Computed values

Q: What does DFT (PBEsol) give for substitutional Ni on the Co site (Ni$_{Co}$) in Fe$_5$Co$_3$ (Im$\bar{3}$m) (substitution level 1/12) (remark: doubtful)?
A: The density of states N(E) averaged over approximately E$_F$ ± 0.4 eV is 0.664 states/eV per atom.

Task: estimate the DFT (LDA) result for PtSTe (P$\bar{3}$m1).
Answer: density of states N(E) averaged over approximately E$_F$ ± 0.4 eV 0.435 states/eV per atom

Q: What does r²SCAN+rVV10 give for HfTe2 (C2/m)?
A: The density of states N(E) averaged over approximately E$_F$ ± 0.4 eV is 0.226 states/eV per atom.

Task: estimate the DFT (r2SCAN) result for Ga substituting for Si (site 1 of 3) in NbSiC2 (P3m1) (1 in 9).
Answer: density of states N(E) averaged over approximately E$_F$ ± 0.4 eV 0.324 states/eV per atom

Task: estimate the DFT (LDA) result for WTi$_2$VO$_8$ (Cmm2).
Answer: density of states N(E) averaged over approximately E$_F$ ± 0.4 eV 0.484 states/eV per atom, spin polarisation in the vicinity of the Fermi level 41.25 % and largest single-site spin moment (m$_{max}$) 1.518 μ_B

Q: What does DFT (PBE) give for a neutral Ti vacancy in HfTiSi4 (F222) (36-atom cell)?
A: The density of states N(E) averaged over approximately E$_F$ ± 0.4 eV is 0.371 states/eV per atom.

Task: estimate the optB88-vdW result for SiC (P63/mmc) (remark: doubtful).
Answer: density of states N(E) averaged over approximately E$_F$ ± 0.4 eV 0.097 states/eV per atom

Task: estimate the DFT (PBEsol) result for Hf$_5$C$_3$N$_2$ (C2/m).
Answer: density of states N(E) averaged over approximately E$_F$ ± 0.4 eV 0.229 states/eV per atom

Task: estimate the DFT (PBEsol) result for a neutral As-site vacancy (V$_{As}$) in ordered LiFeP$_{0.5}$As$_{0.5}$ (P4mm) (24-atom simulation cell).
Answer: density of states N(E) averaged over approximately E$_F$ ± 0.4 eV 0.536 states/eV per atom, spin polarisation in the vicinity of the Fermi level -23.74 %, total magnetization of the cell 5.483 μ_B and largest single-site spin moment (m$_{max}$) 1.761 μ_B

Q: What does PBE+D3(BJ) give for Bi substituting for S in 2H-TaS2 (P63/mmc) (1 in 16)?
A: The density of states N(E) averaged over approximately E$_F$ ± 0.4 eV is 0.569 states/eV per atom.

Q: What does DFT (PBE) give for Hf3TiC4 (C2/m)?
A: The density of states N(E) averaged over approximately E$_F$ ± 0.4 eV is 0.147 states/eV per atom.

Q: What does DFT (PBE) give for a Sn substitutional (Sn$_{Ag}$) in fcc Ag (substitution level 1/27) (remark: doubtful)?
A: The density of states N(E) averaged over approximately E$_F$ ± 0.4 eV is 0.240 states/eV per atom.

Q: What does DFT (PBEsol) give for a neutral C-site vacancy (V$_{C}$) in Ti$_4$CN$_3$ (P$\bar{3}$m1) (32-atom simulation cell)?
A: The density of states N(E) averaged over approximately E$_F$ ± 0.4 eV is 0.344 states/eV per atom.

Task: estimate the DFT (PBE) result for Nb substituting for Ta (6-fold site) in Ta2VN3 (P-6) (under -2.25% of biaxial strain in the (0001) plane, 25% Nb) (remark: doubtful).
Answer: density of states N(E) averaged over approximately E$_F$ ± 0.4 eV 0.206 states/eV per atom

Q: What does DFT (r2SCAN) give for ordered FeGe$_{0.5}$Si$_{0.5}$ (P$\bar{6}$m2)?
A: The density of states N(E) averaged over approximately E$_F$ ± 0.4 eV is 0.607 states/eV per atom, the spin polarisation in the vicinity of the Fermi level is -10.86 % and the largest single-site spin moment (m$_{max}$) is 1.860 μ_B.

Task: estimate the DFT (LDA) result for Sb substituting for Te (next to 3 W) in TaWTe4 (P-6m2) (1 in 16) (remark: doubtful: the average over energy may be far from the value at the Fermi level itself, and can even change the other way).
Answer: density of states N(E) averaged over approximately E$_F$ ± 0.4 eV 0.521 states/eV per atom

Task: estimate the DFT (r2SCAN) result for Pt3Cd (Pm-3m).
Answer: density of states N(E) averaged over approximately E$_F$ ± 0.4 eV 0.780 states/eV per atom

Q: What does PW91 give for neutral interstitial B (B$_{i}$) in Mo$_2$CuAl$_5$ (P4/mmm) (32-atom simulation cell)?
A: The density of states N(E) averaged over approximately E$_F$ ± 0.4 eV is 0.205 states/eV per atom.

Task: estimate the DFT (r2SCAN) result for NbW$_2$MoSi$_8$ (Cmmm).
Answer: density of states N(E) averaged over approximately E$_F$ ± 0.4 eV 0.222 states/eV per atom

Task: estimate the DFT (PBE) result for Al substituting for Ge (site 2 of 2) in Pt2Ge (P31m) (1 in 9).
Answer: density of states N(E) averaged over approximately E$_F$ ± 0.4 eV 0.274 states/eV per atom

Task: estimate the r²SCAN+rVV10 result for Hf$_3$Se$_4$Te$_2$ (P$\bar{3}$m1).
Answer: density of states N(E) averaged over approximately E$_F$ ± 0.4 eV 0.147 states/eV per atom

Q: What does DFT (PBE) give for TaFe$_2$ (Fd$\bar{3}$m)?
A: The density of states N(E) averaged over approximately E$_F$ ± 0.4 eV is 1.211 states/eV per atom, the spin polarisation in the vicinity of the Fermi level is -12.30 % and the largest single-site spin moment (m$_{max}$) is 1.342 μ_B.

Task: estimate the DFT (PBE) result for substitutional Fe on the Mo site (Fe$_{Mo}$) in MoNbSe$_4$ (P$\bar{6}$m2) (substitution level 1/4).
Answer: density of states N(E) averaged over approximately E$_F$ ± 0.4 eV 0.575 states/eV per atom, total magnetization of the cell 0.000 μ_B and largest single-site spin moment (m$_{max}$) 0.000 μ_B

Q: What does DFT (PBE) give for substitutional P on the O site (P$_{O}$) in BiRuO$_3$ (R3c) (8.33% P-doped)?
A: The density of states N(E) averaged over approximately E$_F$ ± 0.4 eV is 0.594 states/eV per atom.

Q: What does PBE+D4 give for AgSe (F$\bar{4}$3m)?
A: The density of states N(E) averaged over approximately E$_F$ ± 0.4 eV is 0.810 states/eV per atom.

Q: What does DFT (PBEsol) give for SrPb (P2$_1$/m)?
A: The density of states N(E) averaged over approximately E$_F$ ± 0.4 eV is 0.459 states/eV per atom.

Task: estimate the DFT (PBEsol) result for W2Mo3N5 (P-6m2).
Answer: density of states N(E) averaged over approximately E$_F$ ± 0.4 eV 0.540 states/eV per atom

Task: estimate the DFT (PBE) result for a neutral Nb-site vacancy (V$_{Nb}$) in delta-NbH$_2$ (24-atom simulation cell).
Answer: density of states N(E) averaged over approximately E$_F$ ± 0.4 eV 0.396 states/eV per atom

Q: What does DFT (r2SCAN) give for substitutional W on the Zr site (W$_{Zr}$) (site 3 of 3) in Zr$_5$Al$_2$C$_3$ (C2/m) (substitution level 1/15)?
A: The density of states N(E) averaged over approximately E$_F$ ± 0.4 eV is 0.310 states/eV per atom.

Task: estimate the LAK result for B2 CoAl (Pm$\bar{3}$m) (remark: doubtful).
Answer: density of states N(E) averaged over approximately E$_F$ ± 0.4 eV 0.324 states/eV per atom

Q: What does r²SCAN+D4 give for a neutral C-site vacancy (V$_{C}$) in Si$_5$C (I$\bar{4}$m2) (54-atom simulation cell)?
A: The density of states N(E) averaged over approximately E$_F$ ± 0.4 eV is 0.106 states/eV per atom.

Task: estimate the DFT (LDA) result for substitutional As on the Se site (As$_{Se}$) (site 3 of 6) in NbWSSe$_3$ (P3m1) (16.7% As-doped).
Answer: density of states N(E) averaged over approximately E$_F$ ± 0.4 eV 0.598 states/eV per atom